Computed values

ωB97X-D3(BJ) predicts that gaseous Ti(SiH3)Cl3⁺ (doublet, rearranged, cation of: trichloro(silyl)titanium) has a Ti-Si distance of 2.870 Å and a shortest Ti-Cl distance of 2.152 Å.